Simulation summary

α-SnO (P4/nmm), molybdenum incorporated on the tin sublattice, 1/16 substitution
functional: r²SCAN+rVV10
remark: doubtful: differences from other cells or methods may come from unequal k-meshes, smearings or other settings
largest local magnetic moment (spin contribution): 2.086 μB

PdSnS₄ (C2/m), bromine incorporated on the sulfur sublattice (next to 1 Pd and 2 Sn), 1/36 substitution
functional: sX-LDA
computed electronic gap between occupied and empty levels: 0.741 eV
net spin magnetization integrated over the cell: 1 μB
largest local magnetic moment (spin contribution): 0.371 μB

Ac2SnAt2, Ge substituting for Sn in a sheet, 1 in 7
functional: DFT-r2SCAN
electron affinity χ: 3.9 eV

Y₂PdGe₂ (P4/mbm), neutral palladium-on-yttrium antisite, periodic cell with 30 atoms
functional: DFT-r2SCAN
electronic DOS in a window of about ±0.4 eV centered on the Fermi energy: 0.517 states/eV per atom

CuAg₃Al₃ (R3)
functional: PET-MAD-S 1.6 (machine-learned potential)
cell volume per atom: 16 Å³/atom

SnPt₂Se₆ (P3̄1m), ultrathin sheet, thickness 1 layer
functional: r²SCAN+D3(BJ)
formation energy per atom: -0.4 eV atom⁻¹

Pt2FeNi2Si2 (C2/m)
functional: LDA+SOC
magnetic moment: 0.3 Bohr magnetons per atom

LiCd₂GaS₄ (I4̄2m)
functional: r²SCAN-L
cell volume per atom: 23 Å³/atom

BiInS₃ (Pnma)
functional: PET-MAD-S 1.6 (machine-learned potential)
cell volume per atom: 25 Å³/atom

Co₃Ga (Pm3̄m)
functional: DFT-PBEsol
electronic DOS in a window of about ±0.4 eV centered on the Fermi energy: 1.487 states/eV per atom
spin polarization near EF: -71.23 %
largest local magnetic moment (spin contribution): 1.335 μB
MAE per atom (> 0 for easy axis): 0.000 meV/atom
magnetocrystalline anisotropy constant K (K > 0 for an easy axis): 0.000 MJ/m³
orbital moment m_orb of the most strongly magnetic element: 0.084 μB

Al₆Ge₅ (R3̄c), nickel incorporated on the aluminum sublattice, 1/24 substitution
functional: DFT-r2SCAN
computed widest gap in the density of states around EF: 0.222 eV
computed electronic gap between occupied and empty levels: 0.000 eV

Ge₃AsP₂ (C2/m), aluminum incorporated on the germanium sublattice (next to 1 Ge and 3 P), 1/18 substitution
functional: r²SCAN+D3(BJ)
lattice parameter a: 15.49 angstrom
cell length b: 3.687 angstrom
lattice constant c: 9.492 angstrom
avg. dopant–NN distance (4 neighbors): 2.392 angstrom
relative change in volume per atom: -2.255 %

MgSi₂O₅ (Cmcm), (001) surface, film 9.6 angstroms in thickness
functional: HSE12s
electron affinity χ: 3.2 eV

CaGa₂As₂O₇ (R32)
functional: DFT-r2SCAN
remark: doubtful
reciprocal of the direction-averaged inverse hole effective mass: 3.089 m_e

La2Rh3Co2B4 (Fmmm), neutral Rh-on-La antisite, 33-atom cell
functional: DFT-r2SCAN
mean radial shift ⟨Δr⟩ of the defect's first neighbours (negative if inward): -0.025 angstrom
maximum host-atom displacement: 0.367 angstrom

HfZrN (P3m1), (112̄0) surface, film 4.8 angstroms in thickness
functional: DFT-r2SCAN
electronic DOS in a window of about ±0.2 eV centered on the Fermi energy: 0.740 states/eV per atom